First-principles data

WMgPb2O6 (space group Pa-3, no. 205) by DFT (r2SCAN) → ρ 9.33 g/cm3, decomposition energy ΔE_d (compound minus competing phases) 14 meV atom⁻¹, cohesive energy of the solid 5.32 eV/atom; vs observed: WMgPb2O6 (C2221): density 9190 kg/m³, or 9.19 g/cm³
In14LaAs (space group P4/mmm, no. 123) by r2SCAN+rVV10 → ρ 7.23 g/cm3, cohesive energy of the solid 2.99 eV/atom, electronic DOS g(E_F) 0.42 per eV per atom
ZrSc7Y4O16 (space group Pm, no. 6) by DFT (r2SCAN) → ρ 5.05 g/cm3, decomposition energy ΔE_d (compound minus competing phases) 94 meV atom⁻¹, cohesive energy of the solid 7.01 eV/atom, electronic DOS g(E_F) 0.13 per eV per atom
Th3As2Se (space group Immm) by r2SCAN+rVV10 → ρ 9.62 g/cm3, decomposition energy ΔE_d (compound minus competing phases) 0 meV atom⁻¹, cohesive energy of the solid 6.31 eV/atom, electronic DOS g(E_F) 0.61 per eV per atom
AlTaO4 (space group C2/m) by DFT (r2SCAN) → ρ 6.41 g/cm3, decomposition energy ΔE_d (compound minus competing phases) 7 meV atom⁻¹, cohesive energy of the solid 7.02 eV/atom; vs observed: AlTaO4 (alumotantite, Pbcn): density 7.47 g/cm³
AcOI (space group P4/nmm, no. 129) by r2SCAN+rVV10 → ρ 7.35 g/cm3, decomposition energy ΔE_d (compound minus competing phases) -191 meV atom⁻¹, cohesive energy of the solid 5.82 eV/atom
rock-salt HfC (space group Fm-3m) by r2SCAN+rVV10 → ρ 12.74 g/cm3, cohesive energy of the solid 8.32 eV/atom, electronic DOS g(E_F) 0.116 per eV per atom; vs observed: density 12.7 g/cm³ (ceramic, 298 K), cohesive energy 1510 kJ/mol (B1)
CoAuO2 (space group P63/mmc) by r2SCAN+U → ρ 10.88 g/cm3, decomposition energy ΔE_d (compound minus competing phases) -37 meV atom⁻¹
NiW4P5 (space group P63/mmc, no. 194) by DFT (r2SCAN) → ρ 11.22 g/cm3, decomposition energy ΔE_d (compound minus competing phases) 2 meV atom⁻¹, cohesive energy of the solid 5.80 eV/atom, electronic DOS g(E_F) 0.31 per eV per atom
As2Se3 (space group C2/m) by r2SCAN+rVV10 → ρ 5.31 g/cm3, decomposition energy ΔE_d (compound minus competing phases) 14 meV atom⁻¹, cohesive energy of the solid 2.97 eV/atom; vs observed: As2Se3 (amorphous): density 4.6 g/cm³; As2Se3 (phase not stated): cohesive energy 2.93 eV per atom (heats of formation)
Ag2GaBTe4 (space group I-4) by DFT (r2SCAN) → ρ 6.10 g/cm3, decomposition energy ΔE_d (compound minus competing phases) 92 meV atom⁻¹, cohesive energy of the solid 3.08 eV/atom
Cs2GeCl4 (space group Pnma, no. 62) by r2SCAN+rVV10 → ρ 3.36 g/cm3, cohesive energy of the solid 3.35 eV/atom
In3Hg2 (space group I-43d, no. 220) by DFT (r2SCAN) → ρ 8.92 g/cm3, decomposition energy ΔE_d (compound minus competing phases) 62 meV atom⁻¹, cohesive energy of the solid 1.58 eV/atom, electronic DOS g(E_F) 0.45 per eV per atom
GaNi8Co7 (space group P4/mmm, no. 123) by DFT (r2SCAN) → ρ 9.17 g/cm3, decomposition energy ΔE_d (compound minus competing phases) 45 meV atom⁻¹, cohesive energy of the solid 4.61 eV/atom, electronic DOS g(E_F) 0.67 per eV per atom
Ti4C2ON (space group R-3m, no. 166) by DFT (r2SCAN) → ρ 5.15 g/cm3, decomposition energy ΔE_d (compound minus competing phases) 23 meV atom⁻¹, cohesive energy of the solid 6.91 eV/atom, electronic DOS g(E_F) 0.41 per eV per atom
In8CuTc2 (space group P4/mmm, no. 123) by DFT (r2SCAN) → ρ 7.81 g/cm3, decomposition energy ΔE_d (compound minus competing phases) 30 meV atom⁻¹, cohesive energy of the solid 3.30 eV/atom, electronic DOS g(E_F) 0.49 per eV per atom